{"formula": "hexagonal CdSe", "sg": "No. 186", "case": "wurtzite-type, sheared along [1̄21̄0] on (101̄0) with the remaining stresses relaxed to zero", "xc": "r2SCAN", "remark": "on a k-mesh that may miss the band edges", "computed bandgap under a shear strain of 17.5% [eV]": 0.85, "computed bandgap under a shear strain of 21% [eV]": 0.85, "computed bandgap under a shear strain of 24.5% [eV]": 0.86, "computed bandgap under a shear strain of 28% [eV]": 0.87, "computed bandgap under a shear strain of 31.5% [eV]": 0.88, "computed bandgap under a shear strain of 35% [eV]": 0.88}
{"formula": "bare Ir(111) surface", "case": "band of the antisymmetric N-C stretch of CH3 bonded to N (mixed with the rock of CH3 bonded to N; the 2nd highest in wavenumber of 3 such; one mode per cell) at the reacting site after the step Ti(NMe2)4 → Ti(NMe2)3* + NMe2*, A_cell = 1.0 nm²", "xc": "PBEsol", "remark": "not checked against measurements; the product may have lower forms", "infrared band strength per cell for out-of-plane polarisation [km/mol]": 0.1}
{"formula": "amorphous In-Ga-O with In:Ga = 1:5", "case": "O atom (bonded to 1 In and 2 Ga; 3.79 Å from the defect) at an O vacancy (charge 0; the missing O was bonded to 1 In and 2 Ga; nearest metals In at 1.4 Å, Ga at 1.5 Å, Ga at 2.5 Å, In at 3.4 Å and Ga at 3.6 Å)", "xc": "LAK on r²SCAN geometries", "remark": "such values missed their lab check; a learned potential made the glass", "¹⁷O quadrupolar coupling constant C_Q [MHz]": 4.58}
{"formula": "bare Re(0001)", "case": "ordered monolayer of the thiol C8H18S (R-SH → RS* + ½ H2, R = octyl)", "xc": "optB88-vdW on rev-vdW-DF2 geometries", "remark": "not checked against measurements; a small difference, which magnifies errors", "differential reaction energy per molecule from 3.81 to 4.36 molecules/nm² (negative = favorable) [eV]": -2.0, "differential reaction energy per molecule from 4.36 to 5.08 molecules/nm² (negative = favorable) [eV]": -2.2}
{"formula": "cubic La2O3", "sg": "Ia-3", "case": "interstitial Cu, in the growth that favours it most, with chemical potentials relative to the elements of 0 eV for Cu", "xc": "r²SCAN with HSE06 band edges", "remark": "a lower state may be missing; not checked against measurements", "E_f(q = +3, EF = E_VBM) [eV]": -2.84, "E_f(q = +2, EF = E_VBM) [eV]": -2.20, "E_f(q = +1, EF = E_VBM) [eV]": -1.08, "E_f(q = 0, EF = E_VBM) [eV]": 3.22, "E_f(q = -1, EF = E_VBM) [eV]": 7.27, "E_form (EF at midgap) [eV]": 1.38}
{"formula": "a-SrTiO₃", "case": "reaction Ti-O + NH3 → Ti-NH2 + H-O of one molecule with one Ti-O bond, at one 1.92 Å bond picked as typical, with the attacked Ti bonded to 5 O, and the leaving O to 3 Ti and 2 Sr at angles of 84°, 92°, 102° and 114° to the bond", "xc": "PBE0-D3(BJ) on r²SCAN+rVV10 geometries", "remark": "barely checked against measurements; a learned potential made the glass; other bonds change too; probably about 0.2 eV too low, to judge by coupled cluster on molecules; the search is unsure in glasses with a metal; the attacked bond doesn't fully break", "transition-state energy relative to the gas-phase molecule and pristine glass [eV]": 1.94}
{"formula": "gaseous Ge(SH)2", "case": "name: bis(sulfanyl)germanium", "xc": "binary-encounter-Bethe (BEB) theory on Hartree-Fock orbitals with an ωB97M-V threshold", "remark": "this method missed its lab check", "maximum of the total ionization cross section σ_ion(E) for electron collisions [Å²]": 11.7}
{"formula": "ScF₃ (100) facet at its site of sixfold coordination", "case": "reaction Sc* + 3 F* + 2 CH3OH(g) → Sc vacancy + ScF(OCH3)2(g) + 2 HF(g) at a top Sc atom (originally bonded to 6 F), A = 1.62 nm² per surface cell", "xc": "r²SCAN+rVV10", "remark": "this method missed its lab check on which materials etch; includes a rearrangement of the surface; the vacancy's form may be peculiar to r2SCAN+rVV10", "ΔE_rxn per atom removed (overall reaction) [eV]": 5.61}